Crystal	Space group	Method	Result
Ce4AmN5	I4/mmm	r2SCAN	ΔE_f -1.6 eV/atom
V3Ni7	C2/m	r2SCAN	mean net atomic charge of V from Bader analysis 1.04 e; mean net atomic charge of Ni from Bader analysis -0.45 e